First-principles data

* orthorhombic tantalum ditelluride (TaTe2) (space group #62): r2SCAN+rVV10 colour CIELAB (L*) 66, colour CIELAB (a*) 6, colour CIELAB (b*) 2, colour CIELAB (C*) 6
* monoclinic PaK2Br6 (space group #14): r2SCAN+rVV10 electrons per atom (filled shells, K 3p) 6.0, band centre from the valence band top (filled shells, K 3p) -14.10 eV, electrons per atom (filled shells, Pa 6d) 2.3, electrons per atom (filled shells, Pa 5f) 1.8, band centre from the valence band top (filled shells, Pa 5f) -1.33 eV, electrons per atom (filled shells, Br 4p) 5.4
* rhombohedral Y8AsP3Se4 (space group #166): r²SCAN wavelength (dip in reflectance) 650 nm, reflectance (dip in reflectance) 8 %
* rhombohedral AgPd2Ba (space group #166): r²SCAN electrons per atom (filled shells, Ba 5p) 6.0, band centre from the Fermi level (filled shells, Ba 5p) -13.76 eV, electrons per atom (filled shells, Pd 4d) 9.6, band centre from the Fermi level (filled shells, Pd 4d) -2.38 eV, electrons per atom (filled shells, Ag 4d) 9.8, band centre from the Fermi level (filled shells, Ag 4d) -4.60 eV